First-principles data

- potassium hexaboride (KB₆) (space group Pm3̄m, no. 221): r2SCAN magnetic moment 0.0 μB per atom
- Re7B3 (space group P63mc): r2SCAN magnetic moment 0.0 μB per atom
- SrBi₂ (space group P2₁/m, no. 11): r2SCAN shear elastic modulus 17 GPa, modulus of elasticity in tension 44 GPa
- ordered AgTa₁.₇₅Nb₀.₂₅F₁₂(001) surface (space group P1, no. 1): r²SCAN+D4 surface energy γ 0.1 J/m^2
- Mn₅Ga (space group C2/m, no. 12): r2SCAN shear elastic modulus 46 GPa, modulus of elasticity in tension 116 GPa
- SrCu₃Al₅ (space group Cmcm, no. 63): r2SCAN ΔHf -0.3 eV atom⁻¹
- Rh2O3(II)-type aluminum(III) oxide, substitutional Co on the Al site: the study of a defect (r²SCAN, against HSE06's band edges) formation energy of the defect with the Fermi level at mid-gap, under growth conditions that favour it 0.65 eV
- ScV₂O₆ (space group Pc, no. 7): r²SCAN+U volume per atom 11 Å³ per atom